When the La–vacancy complex (La_Zr–V_O) in ZrSiO4 (space group I41/amd) (charge -2, spin 1/2, about Cs symmetry, nucleus: O with 1 Si at 1.62 Å, 1 Zr at 2.10 Å and 1 La at 2.47 Å, 5.19 Å from the atom with the most spin, mean of 2 alike) is calculated with DFT-HSE06, the p-projected spin magnetization within the atom's PAW sphere is 0.005 electrons.